Experimentally, Co3O4 (Fd-3m) has a density of 6.073 g/cm³ and a cohesive energy of 3162 kJ/mol (298.15 K, atomisation enthalpy at 298 K). Calculations on cubic Co₃O₄ with r2SCAN+rVV10 yield a crystal density of 6.19 g/cc and a cohesive energy Ec of 5.18 eV per atom. With DFT (r2SCAN), we obtain for Bi15 Nb16 O64 Y1 (space group P1) a crystal density of 7.26 g/cc, a formation energy ΔEcp relative to the most competing phases of 12 meV atom⁻¹ and a cohesive energy Ec of 5.73 eV per atom. Calculations on In2TeS (space group P-6m2) with r2SCAN+rVV10 yield a crystal density of 5.26 g/cc, a formation energy ΔEcp relative to the most competing phases of 54 meV atom⁻¹ and a cohesive energy Ec of 3.24 eV per atom. Calculations on B1 Rb1 S2 (space group R-3c) with r2SCAN+rVV10 yield a crystal density of 2.51 g/cc, a formation energy ΔEcp relative to the most competing phases of -36 meV atom⁻¹ and a cohesive energy Ec of 4.32 eV per atom. With HSEsol, we obtain for Al4 Cu8 In4 Sb1 Te15 (space group P1) a crystal density of 5.76 g/cc and a formation energy ΔEcp relative to the most competing phases of 31 meV atom⁻¹. Calculations on O48 P16 Sn3 W1 Zn4 (space group P1) with DFT (r2SCAN) yield a crystal density of 3.49 g/cc, a formation energy ΔEcp relative to the most competing phases of 96 meV atom⁻¹ and a cohesive energy Ec of 5.06 eV per atom. Calculations on Na2 O9 Te4 (space group P-1) with r2SCAN+rVV10 yield a crystal density of 5.17 g/cc, a formation energy ΔEcp relative to the most competing phases of -9 meV atom⁻¹ and a cohesive energy Ec of 3.88 eV per atom. Calculations on Ag2 Se2 Sn1 Te2 Zn1 (space group C2) with r2SCAN+rVV10 yield a crystal density of 5.90 g/cc, a formation energy ΔEcp relative to the most competing phases of 67 meV atom⁻¹ and a cohesive energy Ec of 3.04 eV per atom.